DFT results

Crystal & Symmetry & Method & Result \\
\hline
ZrMnAl & Amm2 & r²SCAN & convex hull distance ΔE_hull 31 meV per atom \\
In2Sn & No. 225 & r²SCAN & convex hull distance ΔE_hull 68 meV per atom \\
Cr2RhIr & No. 65 & r²SCAN & convex hull distance ΔE_hull 9 meV per atom \\
In2Ga5 & No. 12 & r²SCAN & convex hull distance ΔE_hull 51 meV per atom \\
Co2Pt7 & No. 69 & r²SCAN & convex hull distance ΔE_hull 1 meV per atom \\
Hf2MnIr & No. 225 & r²SCAN & convex hull distance ΔE_hull 39 meV per atom \\
Sm2CF2 & P-3m1 & r²SCAN & convex hull distance ΔE_hull 0.0 meV per atom \\
Cr(O2)F2 & No. 12 & r2SCAN+rVV10 & convex hull distance ΔE_hull 207 meV per atom; E_coh per atom 4.18 eV atom⁻¹; mass per unit volume 3.37 g/cm^3 \\
Gd3MgO & No. 221 & r²SCAN & convex hull distance ΔE_hull 24 meV per atom; total DOS at the Fermi energy 0.65 per eV per atom; band-structure Sommerfeld coefficient γ_band 7.70 mJ/(mol K²) \\
MgZn2-type SmOs2 & - & r²SCAN & convex hull distance ΔE_hull 0.0 meV per atom; formation energy per atom including spin-orbit coupling -0.272 eV atom⁻¹ \\
ordered In2.5Ga0.5Sn & No. 55 & r²SCAN & convex hull distance ΔE_hull 94 meV per atom \\
Li3NpPu2Te6 & C2/m & r2SCAN+rVV10 & convex hull distance ΔE_hull 7 meV per atom \\
La2Ni3AgAs4 & No. 115 & r²SCAN & convex hull distance ΔE_hull 55 meV per atom \\
Sm2CoGe2 & No. 12 & r²SCAN & convex hull distance ΔE_hull 38 meV per atom \\
LiSr2MnH6 & Fm-3m & r²SCAN & convex hull distance ΔE_hull 40 meV per atom \\
Ti4V2Al3N3 & No. 15 & r²SCAN & convex hull distance ΔE_hull 45 meV per atom \\
Ca8ZnAl2 & No. 12 & r²SCAN & convex hull distance ΔE_hull 9 meV per atom; E_coh per atom 2.46 eV atom⁻¹; total DOS at the Fermi energy 0.27 per eV per atom; band-structure Sommerfeld coefficient γ_band 6.9 mJ/(mol K²) \\
CaCo2In5 & No. 71 & r²SCAN & convex hull distance ΔE_hull 161 meV per atom; total DOS at the Fermi energy 0.29 per eV per atom; band-structure Sommerfeld coefficient γ_band 5.36 mJ/(mol K²) \\
Zr3Zn4In2 & C2/m & r²SCAN & convex hull distance ΔE_hull 29 meV per atom \\
SrIn4Ga3 & No. 123 & r²SCAN & convex hull distance ΔE_hull 40 meV per atom \\
CrMnRuSi & No. 119 & r²SCAN & convex hull distance ΔE_hull 101 meV per atom; E_coh per atom 4.72 eV atom⁻¹; total DOS at the Fermi energy 0.44 per eV per atom; band-structure Sommerfeld coefficient γ_band 4.16 mJ/(mol K²); mass per unit volume 7.54 g/cm^3 \\
LuTiO3 & No. 9 & r2SCAN+U & convex hull distance ΔE_hull 21 meV per atom \\
NiPd3Au2 & No. 65 & r²SCAN & convex hull distance ΔE_hull 35 meV per atom; total DOS at the Fermi energy 0.54 per eV per atom; band-structure Sommerfeld coefficient γ_band 7.68 mJ/(mol K²); formation energy per atom including spin-orbit coupling -0.050 eV atom⁻¹ \\
Ba3LaO4 & No. 31 & r²SCAN & convex hull distance ΔE_hull 81 meV per atom; E_coh per atom 5.48 eV atom⁻¹; mass per unit volume 5.28 g/cm^3 \\
Y3RhN & No. 63 & r²SCAN & convex hull distance ΔE_hull 109 meV per atom; E_coh per atom 5.59 eV atom⁻¹; total DOS at the Fermi energy 0.38 per eV per atom; band-structure Sommerfeld coefficient γ_band 4.55 mJ/(mol K²); mass per unit volume 6.25 g/cm^3 \\
Ti5Mn4Sn & P4/mmm & r²SCAN & convex hull distance ΔE_hull 84 meV per atom \\
AgNiF5 & No. 15 & r2SCAN+U & convex hull distance ΔE_hull 19 meV per atom \\
CaIn4 & No. 12 & r²SCAN & convex hull distance ΔE_hull 15 meV per atom \\
Ba3Ca2Sb3 & No. 193 & r2SCAN+rVV10 & convex hull distance ΔE_hull 64 meV per atom; E_coh per atom 3.62 eV atom⁻¹; mass per unit volume 4.79 g/cm^3; formation energy per atom including spin-orbit coupling -1.181 eV atom⁻¹ \\
LaRuSbO6 & No. 149 & r²SCAN & convex hull distance ΔE_hull 33 meV per atom \\
ScAuZn & No. 71 & r²SCAN & convex hull distance ΔE_hull 34 meV per atom \\
VW2Al & No. 131 & r²SCAN & convex hull distance ΔE_hull 40 meV per atom \\